GW (G₀W₀@r2SCAN) gives Zn2NI [Pnma] a computed largest E_g near the Fermi energy of 3.093 eV and a computed ε(lowest unoccupied) − ε(highest occupied) of 3.093 eV.
Experimentally, Pb3O4 (P42/mbc) has a band gap of 2.1 eV (n-type). rSCAN gives substitutional gallium on the lead site (site 2 of 2) in Pb3O4 [Pbam] (1-in-12 replacement) a computed largest E_g near the Fermi energy of 1.157 eV and a computed ε(lowest unoccupied) − ε(highest occupied) of 0.000 eV.
rVV10 gives P substituting for S (site 1 of 5) in Sn3PtS5Se3 [Pm] (1 in 10) a computed largest E_g near the Fermi energy of 0.281 eV and a computed ε(lowest unoccupied) − ε(highest occupied) of 0.000 eV.
HSE06 hybrid DFT gives Pb2MgSe3 [P-3m1] a computed largest E_g near the Fermi energy of 0.635 eV and a computed ε(lowest unoccupied) − ε(highest occupied) of 0.635 eV.
HSE06 hybrid DFT predicts that a neutral vacancy on the barium sublattice (14-fold site) in Ba9Ge4O [C2/m] (28-atom simulation cell) has a computed largest E_g near the Fermi energy of 0.559 eV and a computed ε(lowest unoccupied) − ε(highest occupied) of 0.000 eV.
HSE06 hybrid DFT gives a neutral vacancy on the oxygen sublattice (site 2 of 3) in SrPO3F [P21/c] (24-atom simulation cell) a computed largest E_g near the Fermi energy of 6.143 eV and a computed ε(lowest unoccupied) − ε(highest occupied) of 6.143 eV.
mBEEF predicts that a neutral vacancy on the sulfur sublattice (site 2 of 2) in ordered Rb0.5K0.5ScS2 [P-6m2] (32-atom simulation cell) (remark: doubtful: the result may owe much to the strain of another method's geometry) has a computed largest E_g near the Fermi energy of 2.350 eV and a computed ε(lowest unoccupied) − ε(highest occupied) of 0.036 eV.
DD-RSH-CAM predicts that YLaO3 [P-6m2] has a computed largest E_g near the Fermi energy of 4.817 eV and a computed ε(lowest unoccupied) − ε(highest occupied) of 4.817 eV.
r2SCAN meta-GGA gives substitutional tin on the aluminum site in Al6Ge5 [R-3c] (1-in-24 replacement) a computed largest E_g near the Fermi energy of 0.486 eV and a computed ε(lowest unoccupied) − ε(highest occupied) of 0.000 eV.
HSE06 hybrid DFT predicts that ordered Mg0.25Zn0.75S0.75Te0.25 [P3m1] has a computed largest E_g near the Fermi energy of 1.329 eV and a computed ε(lowest unoccupied) − ε(highest occupied) of 1.329 eV.
Experimentally, In0.6Al0.4N (alloy, P63mc) has an optical gap of 2.3 eV (film, 298 K, apparent gap, high residual carrier concentration, optical transmittance). DD-r2SCANH gives a neutral vacancy on the indium sublattice (site 1 of 2) in ordered In0.6Al0.4N [R-3m] (40-atom simulation cell) a computed largest E_g near the Fermi energy of 1.361 eV and a computed ε(lowest unoccupied) − ε(highest occupied) of 0.000 eV.
WC gives substitutional yttrium on the scandium site (site 4 of 4) in ordered Sc0.5Ga0.125Al0.375N [Cm] (1-in-8 replacement) a computed largest E_g near the Fermi energy of 2.553 eV and a computed ε(lowest unoccupied) − ε(highest occupied) of 2.553 eV.